DFT results

Q: What does DFT-HSE06 give for a fluorine–vacancy defect pair (F_i–V_Ga) in wurtzite gallium nitride (net spin 2 μB at charge 0 and 1 μB at charge -1) (remark: the same atoms are lower as another defect; the spin is unsure; other motions may carry the capture; the carrier moves to other atoms on the way, and a lower barrier may exist; the carrier changes its orbital on the way; such barriers missed their lab check, and real ones can be far lower)?
A: The hole capture barrier from Marcus theory (initial charge state -1) is 0.47 eV.

Q: What does HISS give for rhenium incorporated on the gallium sublattice (ReGa) in β-gallium oxide (on the Ga site with 6 O neighbours at a mean 2.00 Å, net spin 2 μB at charge +2 and 3 μB at charge +1) (remark: the carrier changes its orbital on the way; the host also self-traps holes; such barriers missed their lab check, and real ones can be far lower)?
A: The hole capture barrier from Marcus theory (initial charge state +1) is 0.27 eV.

Task: estimate the DD-r²SCAN result for a vacancy–gallium defect pair (VIn–GaZn) in IGZO [P2/m] (with its cations ordered, on the In site with 6 O neighbours at a mean 2.19 Å, net spin 1 μB at charge +1 and 2 μB at charge 0, in a metastable form at charge +1) (remark: may be a broken-symmetry spin state; one charge is never the lowest (negative U); the same atoms are lower as another defect; the carrier's state changes on the way, so the curve is extrapolated; such barriers missed their lab check, and real ones can be far lower).
Answer: nonradiative electron capture barrier in the Marcus approximation, charge state +1 before capture 0.40 eV

Q: What does DFT-r2SCAN give for N on O's site in HfO2 [Pca21] (on the O site with 4 Hf neighbours at a mean 2.18 Å, net spin 0 μB at charge +5 and 1 μB at charge +4, in a metastable form at charge +5) (remark: it has rearranged away from the named sites; one charge is never the lowest (negative U); an unsure charge correction; one charge would lose its carrier to a band; a lower structure may be missing; from an extrapolated curve; such barriers missed their lab check, and real ones can be far lower)?
A: The hole capture barrier from Marcus theory (initial charge state +4) is 0.52 eV.

Q: What does HISS give for ruthenium in an interstitial position (Ru_i) in diamond cubic silicon [Fd-3m] (net spin 1 μB at charge +1 and 2 μB at charge 0) (remark: such barriers missed their lab check, and real ones can be far lower)?
A: The hole capture barrier from Marcus theory (initial charge state 0) is 0.18 eV.

Task: estimate the DFT-HSE06 result for Hf on Al's site in wurtzite AlN [P63mc] (net spin 0 μB at charge +1 and 1 μB at charge 0) (remark: the carrier changes its orbital on the way; such barriers missed their lab check, and real ones can be far lower).
Answer: nonradiative electron capture barrier in the Marcus approximation, charge state +1 before capture 0.02 eV

Q: What does DFT-HSE06 give for an oxygen–oxygen defect pair (O_i–O_i) in β-silicon nitride [P63/m] (net spin 0 μB at charge 0 and 1 μB at charge -1, in a metastable form at charge -1) (remark: a lower electronic state was found; other motions may carry the capture; such barriers missed their lab check, and real ones can be far lower)?
A: The nonradiative electron capture barrier in the Marcus approximation, charge state 0 before capture is 0.95 eV.

Q: What does DFT-HSE06 give for a vacancy of P in zinc-blende GaP [F-43m] (net spin 1 μB at charge +2 and 0 μB at charge +1) (remark: one charge is never the lowest (negative U); other motions may carry the capture; from an extrapolated curve; such barriers missed their lab check, and real ones can be far lower)?
A: The nonradiative electron capture barrier in the Marcus approximation, charge state +2 before capture is 0.90 eV.

Task: estimate the DFT-r2SCAN result for a hydrogen–fluorine defect pair (H_i–F_O) in corundum (alumina) (net spin 1 μB at charge -1 and 0 μB at charge -2, in a metastable form at charge -1) (remark: one charge is never the lowest (negative U); it has rearranged away from the named sites; from an extrapolated curve; such barriers missed their lab check, and real ones can be far lower).
Answer: nonradiative electron capture barrier in the Marcus approximation, charge state -1 before capture 0.22 eV and hole capture barrier from Marcus theory (initial charge state -2) 2.39 eV

Q: What does DFT-HSE06 give for arsenic incorporated on the oxygen sublattice (AsO) in monoclinic zirconia (on the O site with 3 Zr neighbours at a mean 2.09 Å, net spin 0 μB at charge +3 and 1 μB at charge +2, in a metastable form at charge +3) (remark: it has rearranged away from the named sites; one charge is never the lowest (negative U); other motions may carry the capture; the host also self-traps holes; such barriers missed their lab check, and real ones can be far lower)?
A: The hole capture barrier from Marcus theory (initial charge state +2) is 0.34 eV.

Task: estimate the HISS result for a carbon–sulfur defect pair (C_i–S_C) in 4H-silicon carbide (on the hexagonal site of C, net spin 0 μB at charge +2 and 1 μB at charge +1) (remark: it has rearranged away from the named sites; the pair isn't bound at some charges; other motions may carry the capture; the carrier changes its orbital on the way; such barriers missed their lab check, and real ones can be far lower).
Answer: nonradiative electron capture barrier in the Marcus approximation, charge state +2 before capture 0.58 eV

Task: estimate the DFT-r2SCAN result for fluorine incorporated on the arsenic sublattice (FAs) in cubic gallium arsenide (net spin 1 μB at charge +1 and 0 μB at charge 0) (remark: one charge is never the lowest (negative U); it has rearranged away from the named sites; one vibration describes it poorly; from an extrapolated curve; such barriers missed their lab check, and real ones can be far lower).
Answer: nonradiative electron capture barrier in the Marcus approximation, charge state +1 before capture 0.01 eV and hole capture barrier from Marcus theory (initial charge state 0) 0.13 eV